Simulation summary

| Formula | Space group | Case | Functional | Remark | Result |
|---|---|---|---|---|---|
| non-crystalline In–Ga–Zn oxide with [In]:[Ga]:[Zn] = 3:1:2 | - | O atom (of a hydroxyl; neighbours Zn at 2.08 Å (which has 5 O), In at 2.16 Å (6 O); H at 0.976 Å; 0.98 Å from the defect) at interstitial H (charge +1; as a hydroxyl; nearest metals In at 2.4 Å, In at 2.4 Å, Ga at 2.4 Å, Zn at 2.6 Å and Zn at 3.2 Å) | LAK on r2SCAN geometries | such values missed their lab check; a learned potential made the glass; the sign means little, as η is near 1 | quadrupole coupling C_Q of ¹⁷O -6.14 MHz; field-gradient asymmetry η 0.91 |
| In_P point defect near the interface of a coherent In₀.₅Ga₀.₅As epilayer on InP(001) | - | 8.1 Å deep in InP, measured from interface 1, 4-fold coordinated by In | HSE06 hybrid DFT | one site in one model; not converged with the cell's size; this method missed its lab check | effective correlation energy U (charge +1) 0.36 eV |
| ordered Hf₀.₅Zr₀.₅O₂ | Pc, monoclinic | (Hᵢ–Y_Zr) defect complex, total spin moment of 1 μB in the -1 charge state and 0 μB in the -2 charge state, with a metastable structure in the -1 charge state | HISS + one-dimensional multiphonon theory with HSE06 coupling | one charge is never the lowest (negative U); such values missed their lab check badly, and real capture can be far faster | direct multiphonon capture cross-section at 300 K (electron capture at charge -1) 1.2e-18 cm² |
| beta-Si3N4 | P63/m | Sc on Si's site, charge 0, spin 1/2, about Cs symmetry, nucleus: Si with 4 N at 1.66 to 1.77 Å, 3.61 Å from the atom with the most spin, mean of 2 alike | HSE06 hybrid DFT | the isotropic part lacks core polarization | principal ²⁹Si hyperfine value (smallest in size) 3.34 MHz; principal ²⁹Si hyperfine value (middle in size) 4.07 MHz; principal ²⁹Si hyperfine value (largest in size) 4.36 MHz |
| interstitial silver near the interface between amorphous Al₂O₃ and the underlying amorphous InGa₃Zn₂O₈ | - | 1.5 Å from interface 2 on the a-InGa₃Zn₂O₈ side, q = +3: 4 O neighbours, q = +1: 3 O + 1 Zn neighbours | TASK | one site in one model; includes a wider rearrangement of the stack; the defect moves or rebonds away from this site; not converged with the cell's size | effective correlation energy U (charge +2) -0.28 eV |
| H₂F₃⁻-mediated Si–N bond scission in the SiCN model cluster Si(CH₃)₂(NH₂)-NHSiH₃ in water | - | 3 additional explicit water molecules, 1 M etchant, associative mechanism | B3LYP-D4/C-PCM | this method missed its lab check; probably overstates the barrier, as another protonated group would leave first; ωB97M-V's Si-N barriers are far below those from measured etch rates | Gibbs energy rise at 25 °C (between the two points that set ωB97M-V's barrier) 49.0 kJ/mol |
| ditantalum nitride | P-31m, trigonal | V impurity, element-rich limits at μ_i = μ_i(pure element) or where a vacancy formation energy reaches zero, other compounds neglected | optB86b-vdW on r2SCAN geometries | the same calculation in r2SCAN missed its lab check | equilibrium activation energy of diffusion by Ta vacancies, from its most stable site (Ta-rich) 5.94 eV; equilibrium activation energy of diffusion by Ta vacancies, from its most stable site (N-rich) 4.40 eV |
| 4H-silicon carbide | - | (Ti_Si–Cl_C) defect complex, 4H polytype, charge +2, spin 1/2, on the quasi-cubic site of C and the quasi-cubic site of Si, about Cs symmetry, nucleus: Ti with 4 C at 1.96 to 2.34 Å, 1 Cl at 2.42 Å and 1 Si at 2.62 Å, part of the defect and with the most spin | PBEsol on HSE06 geometries | transition-metal guests' couplings missed their lab check; the orbital term is left out, and may be large | axial ⁴⁷Ti hyperfine coupling b (A∥ = a + 2b) 8.30 MHz |
| BPSG dielectric containing three boron and two phosphorus atoms per 14 silicon atoms (represented by Si₂₈B₆P₄O₇₅) | - | reaction B-O + CH3OH → B-OCH3 + H-O of one molecule with one B-O bond, product of attack on B bonded to 3 O at one representative 1.35 Å bond, leaving O bonded to 1 B and 1 Si, 149° bond angle at that O | r2SCAN+rVV10 | the glass is a bond-switching model; the attacked bond doesn't fully break | distance from the attacked B to the leaving O 1.64 Å; distance from the attacked B to the molecule's O 1.42 Å; distance from the molecule's O to the transferred H 3.29 Å; distance from the leaving O to the transferred H 1.01 Å |
| protolytic elimination of HF from NbCl₂F₃ + HCl to form NbCl₃F₂ in the gas phase | - | - | PBE0-D3(BJ)//ωB97X-D3(BJ) | the same calculation in ωB97M-V missed its lab check on activation energies; the saddle lies below the separated products | activation enthalpy at 298 K (from separated reactants, singlet path) 18.5 kJ/mol |
| Zn4 cluster on Ag(111) | - | energetically preferred flat adsorption geometry | r2SCAN+rVV10 | - | shortest Zn-Zn distance within the cluster 2.59 Å; shortest distance to a surface Ag atom 2.63 Å; net Bader charge on the cluster 0.49 e; net Hirshfeld spin moment on the cluster 0.0 μB; adhesion energy against the free cluster frozen in this shape (positive if bound) 4.62 eV |
| sellaite (magnesium fluoride) | - | Au_Mg | r2SCAN with HSE06 band edges | spin-orbit coupling matters here, and is left out; less sure for a partly filled d or f shell; the host's gap may be too narrow; this method missed its lab check | transition level above valence band (+1/0) 3.13 eV; transition level below conduction band (+1/0) 6.33 eV; transition level above valence band (0/-1) 5.44 eV; transition level below conduction band (0/-1) 4.03 eV |
| non-crystalline In–Ga–Zn oxide with [In]:[Ga]:[Zn] = 1:4:1 | - | O atom (bonded to 2 Ga; 2.61 Å from the defect) at an O vacancy holding one H (charge +1; as H on metal; the missing O was bonded to 2 Ga and 1 Zn; nearest metals Ga at 1.7 Å, Ga at 2.2 Å, Zn at 2.7 Å, Ga at 2.9 Å and Ga at 3.5 Å) | LAK on r2SCAN geometries | such values missed their lab check; a learned potential made the glass; the sign means little, as η is near 1 | quadrupole coupling C_Q of ¹⁷O 4.50 MHz |
| polar orthorhombic Hf₀.₅Zr₀.₅O₂ (space group Pca2_1) with 12.5% of the cations replaced by Y and 6.25% by Mo | - | zero stress, single Hf₁₃Zr₁₃Y₄Mo₂O₆₄ SQS, single domain, axis 1 ∥ long axis, axis 3 ∥ P (fluorite reference) | DFT (PBEsol) | not checked against measurements | piezoelectric constant e33 -1.69 C/m²; piezoelectric constant e31 -2.03 C/m²; piezoelectric constant e32 -1.69 C/m²; piezoelectric constant e15 -0.31 C/m²; piezoelectric constant e24 0.70 C/m² |
| monoclinic hafnium oxide | - | (Mg_Hf–F_O) defect complex, charge 0, spin 1/2, on the O site with 3 Hf at a mean 2.08 Å, about C1 symmetry, nucleus: F with 1 Mg at 2.07 Å and 2 Hf at 2.14 to 2.23 Å, part of the defect, 2.72 Å from the atom with the most spin | DD-PBE0 on HSE06 geometries | this charge is never the stable one | isotropic ¹⁹F hyperfine coupling a 4.54 MHz; axial ¹⁹F hyperfine coupling b (A∥ = a + 2b) 6.79 MHz; net spin on the atom (in its Voronoi cell) 0.002 electrons |
| interstitial indium near the interface between amorphous Al₂O₃ and the underlying amorphous InGaZn₄O₇ | - | 4.6 Å into the amorphous Al2O3 from interface 1, bonded to 5 O at charge +3, bonded to 1 Al + 3 O at charge +1 | HISS | one site in one model; includes a wider rearrangement of the stack; not converged with the cell's size; the same calculation in HSE06 missed its lab check | effective correlation energy U (charge +2) -1.63 eV |
| grain boundary diffusion of Ar along the Σ5 (310)[001] symmetric tilt grain boundary in fcc Rh | - | - | DFT (PBEsol) | the same calculation in r2SCAN missed its lab check | energy of the substitutional Ar above the most stable state of Ar there 0.00 eV; energy of the pair of substitutional Ar and a vacancy on Rh sites above the most stable state of Ar there 0.16 eV; energy of the Ar interstitial or interstitialcy above the most stable state of Ar there 0.98 eV |
| GaN(0001) with 75% NH₂ and 25% NH₃ on the top-layer Ga sites | - | C atom (in C5HF6O2, which has no bond to the surface; bonded to H and 2 C) of reacted hexafluoroacetylacetone (enol) (split into C5HF6O2 (with no bond to the surface) and H (on N)), adsorbed at a surface density of 0.95 × 10¹⁴ per cm² | PBEsol ΔSCF on r2SCAN+rVV10 geometries | not checked against measurements; the slab has an unscreened polarization field; other products may be lower | core-level C 1s binding-energy shift (relative to C bonded to H and 2 C in gaseous Hhfac) -3.39 eV |
| bulk diffusion of F in fcc Ir | - | - | DFT (PBEsol) | the same calculation in r2SCAN missed its lab check | activation energy including any defect formation 3.27 eV |
| α-cristobalite SiO₂(101) with a single-silanol density of 4.9 nm⁻² | - | band of the Zr-O stretch of O bonded to Hf and Zr (mixed with the Zr-N stretch of N bonded to two C and Zr; Hf-O stretch of OH bonded to Hf and Zr; one mode per cell) at the reacting site after the step Hf-O-H* + Zr(NMe2)4 → Hf-O-Zr(NMe2)3* + HNMe2 (earlier: HfCl4 binds at O-H and loses Cl as HCl, then H2O replaces the grafted group's Cl with OH, releasing HCl (three times)), A_cell = 1.6 nm² | r2SCAN+rVV10 | the product may have lower forms | mean length of the stretching bonds 2.027 Å; Cartesian force constant between the bond's two atoms (along the bond) 11.9 eV/Å² |
| strontium titanate | Pm-3m, cubic | mode I cleavage on (111), cubic perovskite, a cut that splits one atomic plane's atoms between the two sides, O outermost on one side and Sr and O on the other | PBEsol on rescaled r2SCAN geometries | not checked against measurements; in r2SCAN the structure is unstable, or nearly so, even before it's strained; may depend on the slab's thickness | relaxed work of separation (both faces together, in the 1×1 cell) 3.14 J/m² |
| non-crystalline In–Ga–Zn oxide with [In]:[Ga]:[Zn] = 3:1:1 | - | O atom (bonded to 1 In, 1 Ga and 1 Zn; 1.82 Å from the defect) at interstitial H (charge +1; as a hydroxyl; nearest metals In at 2.4 Å, Zn at 2.6 Å, In at 2.6 Å, In at 2.9 Å and Ga at 3.0 Å) | LAK on r2SCAN geometries | such values missed their lab check; a learned potential made the glass | quadrupole coupling C_Q of ¹⁷O 3.81 MHz |
| reactant complex (RC) of the protolysis WO(CH₃O)₂F₂(g) + CH₃OH(g) → WO(CH₃O)₃F(g) + HF(g) | - | total electron spin 0 | ωB97X-D3(BJ) | - | entropy at 298 K and 1 bar relative to the separated reactants -172.7 J/(mol K); total Hirshfeld charge on the first reactant's atoms -0.18 e |
| atomic Cl coadsorbed with a pre-existing I adlayer (4.3 atoms nm⁻²) on Al-terminated Al₃Ta(110) | - | lateral cell area: 1.4 nm² | optB88-vdW//rev-vdW-DF2 | the same calculation in rev-vdW-DF2 missed its lab check on clean surfaces | adsorption energy (negative if bound) -3.21 eV; change in adsorption energy from the clean surface (positive if weaker) 0.68 eV |
| bixbyite In2O3 | Ia-3 | Mo on In's site next to N on O's site, charge +1, spin 1/2, on the In site with 6 O at a mean 2.19 Å, about C1 symmetry, nucleus: N with 1 Mo at 1.76 Å and 3 In at 2.25 to 2.46 Å, part of the defect, 1.76 Å from the atom with the most spin | HSE06 hybrid DFT | - | principal ¹⁴N hyperfine value (smallest in size) -1.31 MHz; principal ¹⁴N hyperfine value (middle in size) -5.52 MHz; principal ¹⁴N hyperfine value (largest in size) -9.24 MHz; core-polarization part of the isotropic ¹⁴N hyperfine coupling 4.57 MHz |
| amorphous gallium zinc oxide with an atomic Ga:Zn ratio of 5:1 | - | O atom (bonded to 2 Ga and 2 Zn; 2.69 Å from the defect) at an O vacancy holding one H (charge +1; as H on metal; the missing O was bonded to 3 Ga; nearest metals Ga at 1.9 Å, Ga at 2.0 Å, Ga at 2.3 Å, Ga at 3.4 Å and Ga at 3.4 Å) | r2SCAN meta-GGA | such values missed their lab check; a learned potential made the glass | quadrupole coupling C_Q of ¹⁷O -2.39 MHz; field-gradient asymmetry η 0.72 |
| amorphous indium zinc oxide with an atomic In:Zn ratio of 5:1 | - | In atom (bonded to 5 O at 2.05 to 2.30 Å), defect-free, melt-quenched sample 3 | r2SCAN meta-GGA | such values missed their lab check, which had only other elements; a learned potential made the glass | quadrupole coupling C_Q of ¹¹⁵In -197 MHz; field-gradient asymmetry η 0.54 |
| SiH₂I₂ adsorbed on Ni/Si-terminated NiSi(111) precovered with 1.9 Me-amd per nm² | - | 1.54 nm² cell, Me-amd: N,N'-dimethylacetamidinate | optB88-vdW//rev-vdW-DF2 | the same calculation in rev-vdW-DF2 missed its lab check on clean surfaces; a pose with a barely broken bond is lower; an adsorbed state may be short-lived; it may split as it lands; the search may have missed a lower arrangement of the layer | adsorption energy (negative if bound) -0.82 eV |
| non-crystalline In–Ga–Zn oxide with [In]:[Ga]:[Zn] = 2:3:1 | - | Zn atom (bonded to 4 O at 1.91 to 1.97 Å), defect-free, melt-quenched sample 7 | r2SCAN meta-GGA | such values missed their lab check; a learned potential made the glass; the sign means little, as η is near 1 | quadrupole coupling C_Q of ⁶⁷Zn 15.6 MHz; field-gradient asymmetry η 0.92 |
| gaseous RuCl2I2 | - | - | r2SCAN-D4//ωB97X-D3(BJ) | a ground state's spin is unsure | energy of the triplet relative to the singlet 7.4 kJ/mol; energy of the quintet relative to the singlet -2.6 kJ/mol |
| bare Co(0001) | - | C atom (in CH3; bonded to 3 H, and to 3 Co of the surface) of the adsorbed product of the step NMe2* → NMe* + CH3* (earlier: NMe2 is adsorbed alone), coverage 1.19 per nm² | RPBE ΔSCF on r2SCAN+rVV10 geometries | its lab check passed, but had no case like this; the product may have lower forms | core-level C 1s binding energy (from the Fermi level, calibrated to one measured line) 283.91 eV |
| gaseous MoCl4(NCMe)2 | - | name: bis(acetonitrile)tetrachloromolybdenum | ωB97M-V//ωB97X-D3(BJ) | not checked against measurements; the ion may have a lower form | adiabatic electron affinity 2.69 eV |